At the DFT-HSE06 level, Cs4SnPb3Br12 (I4/m) shows a lattice constant a of 11.67 Å, a lattice constant c of 12.01 Å, a density of 4.529 g/cm³ and a mean distance to the nearest neighbour of 3.134 Å.